Computed values

K3TaSeTe3 (space group R3m); hybrid DFT (HSE06); volume: 38.7 Å³ per atom